## gas-phase ligand exchange CpIr(COD) + HCOOH → Ir(HCOO)(COD) + CpH, cod: 1,5-cyclooctadiene
PW6B95-D3(BJ)//ωB97X-D3(BJ) results
remark: the same calculation in ωB97M-V missed its lab check on activation energies; part of the path wasn't followed, so the barrier may be higher
ΔH‡(298 K) relative to separated reactants on the singlet surface: 101.9 kJ/mol

## gaseous AlCl3(NHMe2), name: trichloro(dimethylamine)aluminium
binary-encounter-Bethe (BEB) theory on G0W0 levels//ωB97X-D3(BJ) results
remark: not checked against measurements
incident electron energy at maximum ionization cross section: 70 eV

## ordered AlSb₀.₁₂₅As₀.₈₇₅ (F4̄3m, cubic), sulfur at the antimony position (S_{Sb}), atomically ordered alloy, growth limit most favourable to defect formation, sulfur and antimony chemical potentials of -2.07 and -0.54 eV, respectively, measured from the elements
r2SCAN with HSE06 band edges results
remark: not checked against measurements
formation energy (charge +1, Fermi level at VBM): -1.02 eV
formation energy (charge -1, Fermi level at VBM): 2.76 eV
defect formation energy with E_F halfway between the VBM and CBM: -0.20 eV

## bare β-Ga2O3(010), surface Ga atom (bonded to H and 3 O; 0.1 Å above the adsorbate-free surface's top heavy atom) beside reacted GeH4 (split into GeH3 (on O) and H (on Ga)), coverage 0.73 per nm²
r2SCAN+rVV10 results
remark: the surface is metastable, as it has a lower form; other products may be lower
bonded Ga–H distance: 1.53 Å
smallest bonded Ga–O distance: 1.86 Å
longest Ga–O bond length: 1.93 Å

## amorphous phase of In-Ga-Zn-O with 4:1:1 cation stoichiometry, O atom (bonded to 2 Ga and 1 Zn at 1.85 to 1.98 Å), quenched structure 5, no defects
HSE06 on r2SCAN geometries results
remark: such values missed their lab check; a learned potential made the glass
¹⁷O QCC (C_Q): 5.99 MHz

## Ti(CH₃)Cl₃(a) → Ti(CH₃)Cl₂(a) + Cl(a) on Al-terminated Al₃Ti(110) predosed to a coverage of 17.1 H atoms/nm², periodic surface cell of 1.4 square nanometres
r2SCAN+rVV10//rev-vdW-DF2 results
remark: the same calculation in rev-vdW-DF2 missed its lab check on clean surfaces' barriers; the search may have missed a lower arrangement of the layer; any barrier to entering the layer is left out
TS energy vs. gas-phase reactant: -0.91 eV

## a-HfO₂/a-In₂O₃ stack, O vacancy with 2 N in place of 2 O beside it (charge +5; spin moment 1 μB; 0.7 Å into the amorphous In2O3 from the interface; nearest its centre are Hf at 1.1 Å, O at 1.2 Å and N at 2.1 Å) in a stack
PBEsol on HSE06 geometries results
remark: atoms' shifts narrowly missed their lab check; one small model of the interface; includes a wider rearrangement of the stack; an unsure alignment; atoms move off their sites; the defect has rebonded away from its first site
defect-induced O 1s core-level binding energy shift (initial-state approximation, single atom at 3.9 Å from the defect centre, higher-valued of 2 groups there): 0.55 eV
change in initial-state O 1s binding energy caused by the defect at one atom 4.0 Å from its centre: 0.13 eV
change in initial-state O 1s binding energy caused by the defect at one atom 4.5 Å from its centre: 0.27 eV
change in initial-state In 3d binding energy caused by the defect at one atom 4.7 Å from its centre: -0.23 eV
change in initial-state O 1s binding energy caused by the defect at one atom 4.8 Å from its centre: 0.26 eV
change in initial-state O 1s binding energy caused by the defect at one atom 5.0 Å from its centre: -0.01 eV

## loss of one H atom from adsorbed SiH(CH₃)₃ to the Mo(110) surface, leaving Si(CH₃)₃* and H*, at a fluorine precoverage of 10.7 atoms per nm², periodic surface cell of 1.12 square nanometres
harmonic transition-state theory on RPBE//rev-vdW-DF2 results
remark: the layer has a lower arrangement that the search missed; the layer rearranges into a higher form than its reference, and a lower one may exist; any barrier to entering the layer is left out; may be too fast, as any rise to the separated fragments isn't counted
log₁₀ of the reaction probability per gas-surface collision at 300 °C, without blocking by the layer: -5.8